DFT results

| formula | symmetry | system | method | remark | result |
|---|---|---|---|---|---|
| Ta2MoAlN2 | P2_1/m | neutral molybdenum vacancy defect, simulation box of 24 atoms | DFT-PBEsol | - | density of states within about 0.4 eV of the Fermi energy 0.343 states/eV per atom |
| Ge3Se2Te | P2_1/m | (010) surface plane, 10.1 Å thick film | DFT-PBEsol | - | IP 4.70 eV |
| Y5CS5 | C2/m | - | SevenNet-0 (machine-learned potential) | - | wavenumber of the lowest-lying optical phonon at the Brillouin zone centre (negative if imaginary) 59.98 1/cm |
| SrGaBi | Pnma | (110) surface plane, 8.4 Å thick film | DFT-r2SCAN | - | average nearest-neighbor distance 2.958 Å; vertical distance between the film's topmost and bottommost nuclei 7.928 Å; min. internuclear distance 2.673 Å |
| RuCoNiAl | I-4m2 | - | N12 | - | density of states within about 0.4 eV of the Fermi energy 1.191 states/eV per atom; spin polarization near the Fermi level -30.84 %; highest spin magnetic moment among all atomic sites 1.301 μB |
| Sr2Fe2OSe2F2 | I4/mmm | (100) surface plane, 4.0 Å thick film | DFT-HSE06 | - | IP 5.11 eV |
| pilsenite (Bi4Te3) | R-3m | beryllium at the bismuth position (3-fold site), sublattice concentration 1/16 | DFT-r2SCAN | - | ΔE_sub 1.96 eV |
| Ag4Sn2Se5 | C2/m | bismuth at the tin position, sublattice concentration 1/6 | PET-OMAD-S (machine-learned potential) | - | ΔE_sub 0.07 eV |
| Cs3TaO4 | I-42m | (100) surface plane, 9.2 Å thick film | DFT-r2SCAN | - | theoretical band gap 2.96 eV |
| Lu2Sc2InN5 | C2 | - | DFT-r2SCAN | doubtful | electron effective mass m* 0.39 m0 |
| gold(III) oxide chloride | R-3 | phosphorus at the oxygen position, sublattice concentration 1/12 | DFT-PBEsol | doubtful | theoretical widest band gap in the vicinity of the Fermi level 0.357 eV |
| WRh | P4/mmm | (110) surface plane, 11.6 Å thick film | MS-PBEl | doubtful: it includes the strain energy of another functional's geometry | specific surface energy 3.39 J/m^2 |